First-principles data

tetragonal ordered Hf₀.₂₅Zr₀.₇₅S₂ in P4̄m2
functional: GFN1-xTB (tight binding)
volume per atom: 21.0 Å³ per atom